Computed values

Compound, Symmetry, Case, Theory, Remark, Result
AlCl3(ad) → AlCl2(ad) + Cl(ad) on Al/Co-terminated CoAl(110) precovered with CH2CHCH2 at 3.3 × 10¹⁴ cm⁻², -, 0.91 nm² cell, harmonic transition-state theory on optB88-vdW//rev-vdW-DF2, "the same calculation in rev-vdW-DF2 missed its lab check on clean surfaces' barriers; the barrier may be too high, as the path starts above the reactants' lowest state; the saddle has no imaginary mode on a rigid slab; the layer rearranges into a higher form than its reference, and a lower one may exist; may be too fast, as any rise to the separated fragments isn't counted", "log10 of the forward rate constant in s⁻¹ (200 °C) 5.1; log10 of the forward rate constant in s⁻¹ (300 °C) 6.4; log10 of the forward rate constant in s⁻¹ (400 °C) 7.3; log10 of the reaction probability per collision from the gas (300 °C, if the layer doesn't block it) 0.0"
bilayer of PtSSe (Se-Pt-S from the bottom) on PtSSe (S-Pt-Se from the bottom) sliding from AbC AbC to AbC BcA stacking, -, "sites lettered from the bottom, anions in capitals", optB86b-vdW, not checked against measurements; sensitive to the choice of valence shells, interlayer binding energy (in AbC AbC stacking) 22.57 meV/Å²; sliding barrier (out of AbC AbC stacking) 28.96 meV per unit cell; sliding barrier per area (out of AbC AbC stacking) 2.545 meV/Å²; sliding barrier (out of AbC BcA stacking) 12.63 meV per unit cell; peak interlayer shear stress (out of AbC AbC stacking) 625 MPa
low-density amorphous InGaZnO4 (4.75 g/cm³), -, "O atom (bonded to 2 In, 1 Ga and 1 Zn; 3.27 Å from the defect) at an O vacancy (charge 0; the missing O was bonded to 2 In and 1 Ga; nearest metals Ga at 1.4 Å, In at 2.0 Å, In at 2.0 Å, Ga at 3.1 Å and Zn at 3.1 Å)", r2SCAN, not checked against measurements; a learned potential made the glass; with the core hole its sign may differ, initial-state O 1s binding-energy shift (relative to its element's mean in the defect-free film) 0.10 eV; initial-state O 1s binding-energy shift (relative to the same atom without the defect) -0.19 eV
uncovered (111) face of rhodium, -, "Ti atom (bonded to 4 O, and to Rh of the surface) of intact adsorbed Ti(OMe)4, coverage 1.01 per nm²", r2SCAN ΔSCF on r2SCAN+rVV10 geometries, not checked against measurements; less sure for a transition metal in a compound, "core-level Ti 2p3/2 binding-energy shift (relative to Ti bonded to 4 O in gaseous Ti(OMe)4, after adding the adsorbate-free surface's work function) -2.09 eV; initial-state part of the Ti 2p3/2 shift (relative to Ti bonded to 4 O in gaseous Ti(OMe)4, after adding the adsorbate-free surface's work function) 1.08 eV; final-state (screening) part of the Ti 2p3/2 shift (relative to Ti bonded to 4 O in gaseous Ti(OMe)4, after adding the adsorbate-free surface's work function) -3.17 eV"
"Br-covered Ru(10-10) at a coverage of 4.4 Br atoms/nm², starting from the clean surface", -, "reaction Br(g) → Br(surface), 0.92 nm² cell", rev-vdW-DF2//r2SCAN+rVV10, r2SCAN+rVV10 missed its lab check; r2SCAN+rVV10's magnetism here may be an artefact, mean reaction energy (from zero up to this coverage) -3.78 eV
ZrHfO4, No. 7, "Y(Zr)–W(Hf) complex, polar orthorhombic phase, Hf and Zr in alternate (001) planes, charge -1, spin 1, about C1 symmetry, nucleus: Hf with 7 O at 2.03 to 2.26 Å, 3.48 Å from the atom with the most spin", PBEsol on HSE06 geometries, hardly checked against measurements for such a metal; the isotropic part lacks core polarization, isotropic ¹⁷⁷Hf hyperfine coupling a 6.71 MHz; axial ¹⁷⁷Hf hyperfine coupling b (A∥ = a + 2b) 0.29 MHz
reaction Ti(CH3)Cp2* → TiCp2* + CH3* on Si-terminated TiSi(210) (axes b < c < a), -, -, harmonic transition-state theory on optB88-vdW//rev-vdW-DF2, "the same calculation in rev-vdW-DF2 missed its lab check on barriers; the surface itself rearranges; only an estimate, as no saddle converged", "log10 of the forward rate constant in s⁻¹ (200 °C) 4.3; log10 of the forward rate constant in s⁻¹ (300 °C) 5.8; log10 of the forward rate constant in s⁻¹ (400 °C) 6.8; log10 of the backward rate constant in s⁻¹ (300 °C, per site at unit coverages) 7.2"
zero-bias junction of FE Hf0.5Zr0.5O2(001) (Pca2_1) with Ti-terminated TiB2(0001) on both sides, -, "8 cation planes thick, ordered alloy, AlB2-type TiB2 strained to fit the film, abrupt single-domain model, polarization counted from cubic fluorite, polarized from bottom to top, with one O moved from the film's outermost layer into the electrode at the bottom interface, one per 79 Å², neutral cell", PBEsol with a finer k-mesh on r2SCAN+rVV10 geometries, the same calculation in r2SCAN+rVV10 missed its lab check; includes a change in the film far from the defect, energy to move that O into the electrode 7.19 eV